Computed values

Formula	Space group	System	measured	Method	Remark	Calculated band-gap energy [eV]
NSc	#187	-	NSc (Fm-3m): band gap = 0.9 eV	r2SCAN+SOC	-	0.2
Al3In2P5	#119	on the lattice of In2Al3As5	-	r2SCAN0	-	3.0
spinel MgV2O4	Fd-3m	+1.6% uniaxial strain along [001]	-	r²SCAN	not the ground state	0.0
PdPt	#59	-	-	BEEF-vdW	-	0.0